{"formula": "spinel In2CdO4", "case": "ε_[001] = -1%, uniaxial", "xc": "r2SCAN", "lowest zone-center optical phonon frequency (negative if imaginary) [cm⁻¹]": 84.44}